Compound & Symmetry & System & Functional & Result & measured \\
\hline
θ-NTa & #187 & - & DFT-r2SCAN & density 15.03 g/cm³; energy above competing phases 22 meV/atom; cohesive energy 7.71 eV/atom; states at Fermi level 0.027 per eV per atom & NTa (hexagonal, P-62m): cohesive energy 7.8 eV per atom (atomization enthalpy at 298 K, thermochemical cycle); NTa (phase not stated): density 13.7 g/cm³ (bulk) \\
SbSe$_2$TeTl$_3$ & #19 & - & r2SCAN+rVV10 & density 7.65 g/cm³; energy above competing phases 11 meV/atom; cohesive energy 2.90 eV/atom & - \\
AgTeTl & #194 & - & DFT-PBE & density 7.76 g/cm³; energy above competing phases -14 meV/atom; cohesive energy 2.53 eV/atom; states at Fermi level 0.00 per eV per atom & - \\
MgTe & P42/mnm & - & r2SCAN+rVV10 & density 3.63 g/cm³; energy above competing phases 38 meV/atom; cohesive energy 3.15 eV/atom & MgTe (phase not stated): cohesive energy 132 kcal/mol (four-coordinate structure); MgTe (wurtzite, P63mc): density 3.85 g/cm³ \\
CuGd$_2$Ge$_2$Ni & #26 & - & DFT-r2SCAN & density 8.73 g/cm³; energy above competing phases 14 meV/atom; cohesive energy 4.78 eV/atom; states at Fermi level 0.31 per eV per atom & - \\
B$_4$NbSr & #191 & without spin polarization & DFT-r2SCAN & density 5.54 g/cm³; cohesive energy 5.93 eV/atom; states at Fermi level 0.30 per eV per atom & - \\
Pt$_3$Sc$_2$Sn$_3$ & #193 & - & DFT-r2SCAN & density 10.48 g/cm³; energy above competing phases 98 meV/atom; cohesive energy 5.24 eV/atom; states at Fermi level 0.36 per eV per atom & - \\
Rb2LiLaBr6 & Fm-3m & - & r2SCAN+rVV10 & density 3.85 g/cm³; energy above competing phases 66 meV/atom; cohesive energy 3.68 eV/atom & Rb2LiLaBr6 (elpasolite, Fm-3m): density 3.9 g/cm³ (single crystal, Ce-doped) \\
KTiO2 & I-42d & - & r2SCAN+U & density 3.12 g/cm³; energy above competing phases 92 meV/atom & - \\
LiO$_6$ScZr$_2$ & #26 & - & DFT-r2SCAN & density 4.73 g/cm³; cohesive energy 6.89 eV/atom & - \\
Cl$_6$MnRu & #15 & - & r2SCAN+rVV10 & density 3.37 g/cm³; energy above competing phases -16 meV/atom; cohesive energy 3.39 eV/atom & - \\
Sr4N2Se & Cmcm & - & DFT-r2SCAN & density 4.50 g/cm³; energy above competing phases 29 meV/atom; cohesive energy 3.89 eV/atom & - \\
Fe4CoNiAs6 & P21/m & - & DFT-r2SCAN & density 7.85 g/cm³; energy above competing phases 59 meV/atom; cohesive energy 3.90 eV/atom; states at Fermi level 0.33 per eV per atom & - \\
Cl$_5$S$_2$Sb$_3$ & #217 & - & DFT-r2SCAN & density 4.14 g/cm³; energy above competing phases 168 meV/atom; cohesive energy 2.64 eV/atom & - \\
B$_2$Ru$_3$Th & #191 & - & DFT-r2SCAN & density 11.41 g/cm³; cohesive energy 6.75 eV/atom; states at Fermi level 0.64 per eV per atom & - \\
CuLuSi & #194 & - & DFT-r2SCAN & density 8.50 g/cm³; energy above competing phases -47 meV/atom; cohesive energy 4.98 eV/atom; states at Fermi level 0.34 per eV per atom & - \\
NaNiO$_2$ & #15 & - & r2SCAN+U & density 4.83 g/cm³ & NaNiO2 (monoclinic low-temperature form, C2/m): density 4.72 g/cm³ \\
Bi$_2$K$_2$Pd & #63 & - & DFT-r2SCAN & density 5.35 g/cm³; cohesive energy 2.53 eV/atom & - \\
rutile F$_2$Fe & - & - & DFT-r2SCAN & density 4.33 g/cm³; cohesive energy 4.51 eV/atom & density 4.28 g/cm³ (rutile), cohesive energy 4.29 eV per atom (heats of formation) \\
tetragonal Rb2TeBr6 & I4/m & - & r2SCAN+rVV10 & density 4.21 g/cm³; energy above competing phases -83 meV/atom; cohesive energy 2.64 eV/atom & - \\
FeRu$_2$Sc & #225 & - & DFT-r2SCAN & density 8.64 g/cm³; cohesive energy 5.52 eV/atom; states at Fermi level 0.618 per eV per atom & - \\
CuGaSe2 & P-4m2 & - & DFT-r2SCAN & density 5.55 g/cm³; energy above competing phases 11 meV/atom; cohesive energy 3.51 eV/atom & CuGaSe2 (I-42d): cohesive energy 3.456 eV per atom (mass spectrometry); CuGaSe2 (chalcopyrite, I-42d): density 5.56 g/cm³ \\
CsO$_5$V$_2$ & #85 & - & r2SCAN+U & density 3.20 g/cm³ & CsO5V2 (monoclinic, P21/c): density 3.87 g/cm³ \\
cubic perovskite BaNbO$_3$ & - & - & DFT-r2SCAN & density 6.70 g/cm³; energy above competing phases -21 meV/atom; cohesive energy 6.51 eV/atom & - \\